DFT results

Q: What does r2SCAN + Landauer transport give for Ru at the Σ3 (112)[1-10] symmetric tilt grain boundary (coherent twin) in bcc Mo (replacing Mo, 8.22 solute atoms per nm²) (remark: this method missed its lab check on pure metals' clean boundaries; the solute changed the boundary's structure; may not be converged)?
A: The specific resistance added to the clean boundary's is 0.105 fΩ m², the specific resistance is 0.765 fΩ m², the mean electron reflection probability is 47.8 % and the Landauer conductance per area is 0.6248 ×10¹⁵ S/m².

Q: What does r2SCAN + Landauer transport give for the H-doped (10-13)[1-210] symmetric tilt grain boundary in hcp Ru (interstitially segregated, 2.25 solute atoms per square nanometre) (remark: this method missed its lab check on pure metals' clean boundaries; may not be converged)?
A: The specific resistance added to the clean boundary's is 0.012 fΩ m², the specific resistance is 0.330 fΩ m², the mean electron reflection probability is 36.7 % and the Landauer conductance per area is 1.112 ×10¹⁵ S/m².